Calculated properties

According to rev-vdW-DF2, Cl-precovered Mo(110) (7.1 Cl per nm²) with adsorbed MoCl$_2$ (1.12 nm² cell) (remark: the layer rearranges into a higher form than its reference, and a lower one may exist) has a nearest-neighbour distance from adsorbate Mo to surface Mo of 2.40 Å, a nearest-neighbour Cl_ads–Mo_surf distance of 2.54 Å and a maximum Mo–Cl bond distance in the adsorbate of 2.35 Å.